Task: estimate the r2SCAN+rVV10 result for Sc3SnB in Pm-3m.
Answer: mean absorption of a small sphere in water from 700 to 1350 nm 3.8 μm² per μm³ and mean absorption of a small sphere in water from 400 to 700 nm 11.7 μm² per μm³

Task: estimate the r²SCAN result for orthorhombic BaNiGe in Pnma.
Answer: mean absorption of a small sphere in water from 700 to 1350 nm 8.0 μm² per μm³ and mean absorption of a small sphere in water from 400 to 700 nm 23.3 μm² per μm³

Task: estimate the r²SCAN result for B2 RhSi.
Answer: mean absorption of a small sphere in water from 700 to 1350 nm 6.4 μm² per μm³ and mean absorption of a small sphere in water from 400 to 700 nm 21.4 μm² per μm³

Task: estimate the r²SCAN result for trigonal TiReTc in P3m1.
Answer: mean absorption of a small sphere in water from 700 to 1350 nm 2.6 μm² per μm³ and mean absorption of a small sphere in water from 400 to 700 nm 8.4 μm² per μm³

Task: estimate the GGA-PBEsol result for cubic NiAs2 in Fm-3m (wavelength: 633, thickness: 10).
Answer: mean absorption of a small sphere in water from 700 to 1350 nm 3.7 μm² per μm³ and mean ε2 of the transitions between bands from 800 to 2500 nm 59.6

Q: What does r²SCAN give for hexagonal SrNi2Ge in P63/mmc?
A: The mean absorption of a small sphere in water from 700 to 1350 nm is 6.8 μm² per μm³ and the mean absorption of a small sphere in water from 400 to 700 nm is 28.0 μm² per μm³.

Q: What does r²SCAN give for VNiSb in F-43m?
A: The mean absorption of a small sphere in water from 700 to 1350 nm is 4.8 μm² per μm³ and the mean absorption of a small sphere in water from 400 to 700 nm is 8.5 μm² per μm³.

Q: What does GGA-PBE give for hexagonal ThRu3Si2 in P6/mmm (wavelength: 633, thickness: 10)?
A: The mean absorption of a small sphere in water from 700 to 1350 nm is 4.5 μm² per μm³ and the mean ε2 of the transitions between bands from 800 to 2500 nm is 33.9.